First-principles data

r²SCAN on HSE06 geometries gives an oxygen divacancy (V_{O}–V_{O}) in corundum (Al2O3) (charge +1, spin 1/2, about Ci symmetry, nucleus: Al with 5 O at 1.84 to 1.95 Å, with the most spin, mean of 2 alike) (remark: the isotropic part lacks core polarization) a ²⁷Al isotropic hyperfine coupling constant of 149 MHz and an axial part b of the aluminum-27 hyperfine interaction (A∥ = A_iso + 2b) of 11.8 MHz. r²SCAN on HSE06 geometries gives a vacancy–B defect pair (V_{Al}–B_{Al}) in wurtzite AlN [P63mc] (charge -2, spin 1/2, about C1 symmetry, nucleus: Al with 4 N at 1.87 to 1.92 Å, 4.29 Å from the atom with the most spin) (remark: the isotropic part lacks core polarization) a ²⁷Al isotropic hyperfine coupling constant of 16.4 MHz and an axial part b of the aluminum-27 hyperfine interaction (A∥ = A_iso + 2b) of 2.70 MHz.